DFT results

According to r2SCAN molecular dynamics, the recoil ejection of HfF4 from the surface of rearranged form of fluorinated monoclinic HfO2(-111), with F, then modified (O replaced by 2 F: 4.6 per nm²) (HfF4 kicked as a unit along the outward surface normal, shared ligands included, bound by 2 Hf-F and 2 F-Hf bonds, Hf 1.26 Å below the topmost atom, 1.31 nm² supercell, T = 0 K, one 4.253 eV recoil trajectory) (remark: may be off, as the trajectory didn't conserve energy well) has a normal component of the HfF4 kinetic energy after 467.03 fs of 0.28 eV, a normal component of the HfF4 kinetic energy after 578.03 fs of 0.25 eV and a normal component of the HfF4 kinetic energy after 695.02 fs of 0.22 eV.